Simulation summary

| compound | system | functional | remark | result |
|---|---|---|---|---|
| gas-phase abstraction reaction of Br atoms with SiH2Cl2 to give SiHCl2 and HBr | - | transition-state theory with Eckart tunneling on CCSD(T)//ωB97X-D3(BJ) | this method's rates of abstraction were about tenfold off measurements; its basis overbinds saddles with such heavy atoms, so the barrier is probably too low | decadic logarithm of the reaction rate constant in cm³ per molecule per second at 100 °C in the high-pressure limit -13.2; decadic logarithm of the reaction rate constant in cm³ per molecule per second at 200 °C in the high-pressure limit -12.6; decadic logarithm of the reaction rate constant in cm³ per molecule per second at 300 °C in the high-pressure limit -12.1; decadic logarithm of the reaction rate constant in cm³ per molecule per second at 400 °C in the high-pressure limit -11.8 |
| the gas-phase ligand exchange TiF4 + SiCl(CH3)3 → TiClF3 + SiF(CH3)3 | - | transition-state theory with Eckart tunneling on r²SCAN-D4//ωB97X-D3(BJ) | not checked against measurements | decadic logarithm of the reaction rate constant in cm³ per molecule per second at 100 °C in the high-pressure limit -24.2; decadic logarithm of the reaction rate constant in cm³ per molecule per second at 200 °C in the high-pressure limit -22.3; decadic logarithm of the reaction rate constant in cm³ per molecule per second at 300 °C in the high-pressure limit -21.0; decadic logarithm of the reaction rate constant in cm³ per molecule per second at 400 °C in the high-pressure limit -20.0 |
| the gas-phase abstraction SnCl2 + GeH3 → SnCl + GeH3Cl | - | transition-state theory with Eckart tunneling on r²SCAN-D4//ωB97X-D3(BJ) | overstated, as the saddle lies below the reactants | decadic logarithm of the reaction rate constant in cm³ per molecule per second at 100 °C in the high-pressure limit -11.7; decadic logarithm of the reaction rate constant in cm³ per molecule per second at 200 °C in the high-pressure limit -12.1; decadic logarithm of the reaction rate constant in cm³ per molecule per second at 300 °C in the high-pressure limit -12.3; decadic logarithm of the reaction rate constant in cm³ per molecule per second at 400 °C in the high-pressure limit -12.5 |
| the gas-phase ligand exchange Ti(CH3)2Cp2 + SiH3N(CH3)2 → Ti(N(CH3)2)(CH3)Cp2 + SiH3CH3 | - | transition-state theory with Eckart tunneling on r²SCAN-D4//ωB97X-D3(BJ) | not checked against measurements | decadic logarithm of the reaction rate constant in cm³ per molecule per second at 100 °C in the high-pressure limit -40.8; decadic logarithm of the reaction rate constant in cm³ per molecule per second at 200 °C in the high-pressure limit -36.0; decadic logarithm of the reaction rate constant in cm³ per molecule per second at 300 °C in the high-pressure limit -32.8; decadic logarithm of the reaction rate constant in cm³ per molecule per second at 400 °C in the high-pressure limit -30.6 |
| gas-phase abstraction Nb((CH3)3CN)(N(CH3)2)3 + OH → Nb(CH3C(CH2)(CH3)N)(N(CH3)2)3 + H2O | - | transition-state theory with Eckart tunneling on PBE0-D3(BJ)//ωB97X-D3(BJ) | not checked against measurements; overstated, as the saddle lies below the reactants; the pair may be trapped as a complex | decadic logarithm of the reaction rate constant in cm³ per molecule per second at 100 °C in the high-pressure limit -10.3; decadic logarithm of the reaction rate constant in cm³ per molecule per second at 200 °C in the high-pressure limit -10.8; decadic logarithm of the reaction rate constant in cm³ per molecule per second at 300 °C in the high-pressure limit -11.2; decadic logarithm of the reaction rate constant in cm³ per molecule per second at 400 °C in the high-pressure limit -11.4 |
| reaction of BCl3 with HBr to form BBrCl2 and HCl in the gas phase | - | transition-state theory with Eckart tunneling on PBE0-D3(BJ)//ωB97X-D3(BJ) | the same calculation in ωB97M-V missed its lab check on rates | decadic logarithm of the reaction rate constant in cm³ per molecule per second at 100 °C in the high-pressure limit -23.9; decadic logarithm of the reaction rate constant in cm³ per molecule per second at 200 °C in the high-pressure limit -21.5; decadic logarithm of the reaction rate constant in cm³ per molecule per second at 300 °C in the high-pressure limit -19.9; decadic logarithm of the reaction rate constant in cm³ per molecule per second at 400 °C in the high-pressure limit -18.8 |
| homogeneous gas reaction WF6 + SiHCl → W(SiHClF)F5 (bond insertion) | - | transition-state theory with Eckart tunneling on r²SCAN-D4//ωB97X-D3(BJ) | the same calculation in ωB97M-V missed its lab check on rates; may be far slower at low pressure | decadic logarithm of the reaction rate constant in cm³ per molecule per second at 100 °C in the high-pressure limit -15.5; decadic logarithm of the reaction rate constant in cm³ per molecule per second at 200 °C in the high-pressure limit -15.1; decadic logarithm of the reaction rate constant in cm³ per molecule per second at 300 °C in the high-pressure limit -14.8; decadic logarithm of the reaction rate constant in cm³ per molecule per second at 400 °C in the high-pressure limit -14.6 |
| gas-phase reaction of Al(CH3CH(CH3)O)(CH3)I with HI to form Al(CH3CH(CH3)O)I2 and CH4 | - | transition-state theory with Eckart tunneling on ωB97M-V//ωB97X-D3(BJ) | this method missed its lab check on rates | decadic logarithm of the reaction rate constant in cm³ per molecule per second at 100 °C in the high-pressure limit -19.2; decadic logarithm of the reaction rate constant in cm³ per molecule per second at 200 °C in the high-pressure limit -18.2; decadic logarithm of the reaction rate constant in cm³ per molecule per second at 300 °C in the high-pressure limit -17.4; decadic logarithm of the reaction rate constant in cm³ per molecule per second at 400 °C in the high-pressure limit -16.9 |
| ligand redistribution SiF4(g) + SiH2I2(g) → SiF3I(g) + SiH2FI(g) | - | transition-state theory with Eckart tunneling on CCSD(T)//ωB97X-D3(BJ) | not checked against measurements; its basis overbinds saddles with such heavy atoms, so the barrier is probably too low | decadic logarithm of the reaction rate constant in cm³ per molecule per second at 100 °C in the high-pressure limit -39.8; decadic logarithm of the reaction rate constant in cm³ per molecule per second at 200 °C in the high-pressure limit -34.4; decadic logarithm of the reaction rate constant in cm³ per molecule per second at 300 °C in the high-pressure limit -30.8; decadic logarithm of the reaction rate constant in cm³ per molecule per second at 400 °C in the high-pressure limit -28.3 |
| ligand redistribution RuOF4(g) + Al(CH3)2Cl(g) → RuOClF3(g) + Al(CH3)2F(g) | - | transition-state theory with Eckart tunneling on r²SCAN-D4//ωB97X-D3(BJ) | not checked against measurements; overstated, as the saddle lies below the reactants | decadic logarithm of the reaction rate constant in cm³ per molecule per second at 100 °C in the high-pressure limit -9.6; decadic logarithm of the reaction rate constant in cm³ per molecule per second at 200 °C in the high-pressure limit -9.7; decadic logarithm of the reaction rate constant in cm³ per molecule per second at 300 °C in the high-pressure limit -10.3; decadic logarithm of the reaction rate constant in cm³ per molecule per second at 400 °C in the high-pressure limit -10.9 |
| the gas-phase reaction Hf(CH3)2Cp2 + cyclo[OSiH2OSiH2OSiH2OSiH2] → Hf(OSiH2OSiH2OSiH2OSiH2(cyclo[CHCHCHCHCH]))(CH3)2Cp | second reactant: a molecular model of a siloxane ring of four Si; surface modeled: silica | transition-state theory with Eckart tunneling on PW6B95-D3(BJ)//ωB97X-D3(BJ) | not checked against measurements; another of the model's groups binds in the highest saddle, which may lie too low | decadic logarithm of the reaction rate constant in cm³ per molecule per second at 100 °C in the high-pressure limit -37.5; decadic logarithm of the reaction rate constant in cm³ per molecule per second at 200 °C in the high-pressure limit -33.2; decadic logarithm of the reaction rate constant in cm³ per molecule per second at 300 °C in the high-pressure limit -30.3; decadic logarithm of the reaction rate constant in cm³ per molecule per second at 400 °C in the high-pressure limit -28.2 |
| the gas-phase abstraction SiH3N(CH3)2 + CF3 → SiH3N(CH2)(CH3) + CHF3 | - | transition-state theory with Eckart tunneling on PW6B95-D3(BJ)//ωB97X-D3(BJ) | - | decadic logarithm of the reaction rate constant in cm³ per molecule per second at 100 °C in the high-pressure limit -14.9; decadic logarithm of the reaction rate constant in cm³ per molecule per second at 200 °C in the high-pressure limit -14.7; decadic logarithm of the reaction rate constant in cm³ per molecule per second at 300 °C in the high-pressure limit -14.6; decadic logarithm of the reaction rate constant in cm³ per molecule per second at 400 °C in the high-pressure limit -14.4 |
| oxidative addition MoCl4(g) + Cl2(g) → MoCl6(g) | - | transition-state theory with Eckart tunneling on ωB97M-V//ωB97X-D3(BJ) | this method missed its lab check on rates; needs a change of spin, so may be far slower; may be far slower at low pressure; a path in another spin may be far faster | log10 of the triplet-channel high-pressure limiting rate coefficient in cm³ molecule⁻¹ s⁻¹ at 100 °C -27.4; log10 of the triplet-channel high-pressure limiting rate coefficient in cm³ molecule⁻¹ s⁻¹ at 200 °C -24.5; log10 of the triplet-channel high-pressure limiting rate coefficient in cm³ molecule⁻¹ s⁻¹ at 300 °C -22.5; log10 of the triplet-channel high-pressure limiting rate coefficient in cm³ molecule⁻¹ s⁻¹ at 400 °C -21.0 |
| gas-phase abstraction Co(acac)2 + CH3 → Co(CH3C(O)CHC(CH2)O)(acac) + CH4 | acac: acetylacetonate | transition-state theory with Eckart tunneling on PBE0-D3(BJ)//ωB97X-D3(BJ) | not checked against measurements | decadic logarithm of the reaction rate constant in cm³ per molecule per second at 100 °C in the high-pressure limit -15.3; decadic logarithm of the reaction rate constant in cm³ per molecule per second at 200 °C in the high-pressure limit -14.8; decadic logarithm of the reaction rate constant in cm³ per molecule per second at 300 °C in the high-pressure limit -14.4; decadic logarithm of the reaction rate constant in cm³ per molecule per second at 400 °C in the high-pressure limit -14.1 |
| gas-phase ligand exchange Cu(hfac)(vtms) + BH3 → CuH(vtms) + BH2OC(CF3)(CHC(CF3)(O)) | hfac: hexafluoroacetylacetonate, vtms: vinyltrimethylsilane, SiC5H12 | transition-state theory with Eckart tunneling on ωB97M-V//ωB97X-D3(BJ) | not checked against measurements; overstated, as the saddle lies below the reactants | decadic logarithm of the reaction rate constant in cm³ per molecule per second at 100 °C in the high-pressure limit -10.6; decadic logarithm of the reaction rate constant in cm³ per molecule per second at 200 °C in the high-pressure limit -9.9; decadic logarithm of the reaction rate constant in cm³ per molecule per second at 300 °C in the high-pressure limit -10.0; decadic logarithm of the reaction rate constant in cm³ per molecule per second at 400 °C in the high-pressure limit -10.5 |
| reaction of SnCl2 with CH3SH to form Sn(CH3S)Cl and HCl in the gas phase | - | transition-state theory with Eckart tunneling on PW6B95-D3(BJ)//ωB97X-D3(BJ) | the same calculation in ωB97M-V missed its lab check on rates | decadic logarithm of the reaction rate constant in cm³ per molecule per second at 100 °C in the high-pressure limit -16.2; decadic logarithm of the reaction rate constant in cm³ per molecule per second at 200 °C in the high-pressure limit -15.8; decadic logarithm of the reaction rate constant in cm³ per molecule per second at 300 °C in the high-pressure limit -15.5; decadic logarithm of the reaction rate constant in cm³ per molecule per second at 400 °C in the high-pressure limit -15.3 |
| ligand redistribution InCl3(g) + SiH(CH3)3(g) → InHCl2(g) + SiCl(CH3)3(g) | - | transition-state theory with Eckart tunneling on PBE0-D3(BJ)//ωB97X-D3(BJ) | not checked against measurements | decadic logarithm of the reaction rate constant in cm³ per molecule per second at 100 °C in the high-pressure limit -20.6; decadic logarithm of the reaction rate constant in cm³ per molecule per second at 200 °C in the high-pressure limit -19.3; decadic logarithm of the reaction rate constant in cm³ per molecule per second at 300 °C in the high-pressure limit -18.5; decadic logarithm of the reaction rate constant in cm³ per molecule per second at 400 °C in the high-pressure limit -17.9 |
| reaction Si(CH3)3(N(CH3)2) + HBr → SiBr(CH3)3 + HN(CH3)2 in the gas phase | - | transition-state theory with Eckart tunneling on r²SCAN-D4//ωB97X-D3(BJ) | the same calculation in ωB97M-V missed its lab check on rates; overstated, as the saddle lies below the reactants | decadic logarithm of the reaction rate constant in cm³ per molecule per second at 100 °C in the high-pressure limit -15.5; decadic logarithm of the reaction rate constant in cm³ per molecule per second at 200 °C in the high-pressure limit -15.2; decadic logarithm of the reaction rate constant in cm³ per molecule per second at 300 °C in the high-pressure limit -15.1; decadic logarithm of the reaction rate constant in cm³ per molecule per second at 400 °C in the high-pressure limit -14.9 |
| reaction of GaH2F with H2 to form GaH3 and HF in the gas phase | - | transition-state theory with Eckart tunneling on ωB97M-V//ωB97X-D3(BJ) | this method missed its lab check on rates | decadic logarithm of the reaction rate constant in cm³ per molecule per second at 100 °C in the high-pressure limit -26.1; decadic logarithm of the reaction rate constant in cm³ per molecule per second at 200 °C in the high-pressure limit -23.1; decadic logarithm of the reaction rate constant in cm³ per molecule per second at 300 °C in the high-pressure limit -21.2; decadic logarithm of the reaction rate constant in cm³ per molecule per second at 400 °C in the high-pressure limit -19.8 |
| protolytic ligand exchange Ta(N(CH3)2)5 + CH3OH → Ta(N(CH3)2)4(CH3O) + HN(CH3)2 in the gas phase | - | transition-state theory with Eckart tunneling on ωB97M-V//ωB97X-D3(BJ) | this method missed its lab check on rates; overstated, as the saddle lies below the reactants | decadic logarithm of the reaction rate constant in cm³ per molecule per second at 100 °C in the high-pressure limit -13.4; decadic logarithm of the reaction rate constant in cm³ per molecule per second at 200 °C in the high-pressure limit -13.8; decadic logarithm of the reaction rate constant in cm³ per molecule per second at 300 °C in the high-pressure limit -14.1; decadic logarithm of the reaction rate constant in cm³ per molecule per second at 400 °C in the high-pressure limit -14.2 |
| the gas-phase ligand exchange NbF5 + GeH4 → NbHF4 + GeH3F | - | transition-state theory with Eckart tunneling on PBE0-D3(BJ)//ωB97X-D3(BJ) | not checked against measurements | decadic logarithm of the reaction rate constant in cm³ per molecule per second at 100 °C in the high-pressure limit -27.5; decadic logarithm of the reaction rate constant in cm³ per molecule per second at 200 °C in the high-pressure limit -24.4; decadic logarithm of the reaction rate constant in cm³ per molecule per second at 300 °C in the high-pressure limit -22.3; decadic logarithm of the reaction rate constant in cm³ per molecule per second at 400 °C in the high-pressure limit -20.8 |
| reaction of GeCl3OH with H2O to form GeCl2(OH)2 and HCl in the gas phase | - | transition-state theory with Eckart tunneling on PBE0-D3(BJ)//ωB97X-D3(BJ) | the same calculation in ωB97M-V missed its lab check on rates | decadic logarithm of the reaction rate constant in cm³ per molecule per second at 100 °C in the high-pressure limit -23.6; decadic logarithm of the reaction rate constant in cm³ per molecule per second at 200 °C in the high-pressure limit -21.6; decadic logarithm of the reaction rate constant in cm³ per molecule per second at 300 °C in the high-pressure limit -20.3; decadic logarithm of the reaction rate constant in cm³ per molecule per second at 400 °C in the high-pressure limit -19.4 |
| gas-phase protolysis Ir(EtCp)(CO)2 + HCl → IrCl(CO)2 + EtCpH | EtCpH: 1-ethylcyclopentadiene | transition-state theory with Eckart tunneling on ωB97M-V//ωB97X-D3(BJ) | this method missed its lab check on rates; a lower saddle may exist | decadic logarithm of the reaction rate constant in cm³ per molecule per second at 100 °C in the high-pressure limit -31.0; decadic logarithm of the reaction rate constant in cm³ per molecule per second at 200 °C in the high-pressure limit -27.4; decadic logarithm of the reaction rate constant in cm³ per molecule per second at 300 °C in the high-pressure limit -25.0; decadic logarithm of the reaction rate constant in cm³ per molecule per second at 400 °C in the high-pressure limit -23.2 |
| reaction of W(CH3)6 with CH3OH to form W(CH3O)(CH3)5 and CH4 in the gas phase | - | transition-state theory with Eckart tunneling on PW6B95-D3(BJ)//ωB97X-D3(BJ) | the same calculation in ωB97M-V missed its lab check on rates | decadic logarithm of the reaction rate constant in cm³ per molecule per second at 100 °C in the high-pressure limit -21.5; decadic logarithm of the reaction rate constant in cm³ per molecule per second at 200 °C in the high-pressure limit -20.3; decadic logarithm of the reaction rate constant in cm³ per molecule per second at 300 °C in the high-pressure limit -19.5; decadic logarithm of the reaction rate constant in cm³ per molecule per second at 400 °C in the high-pressure limit -18.8 |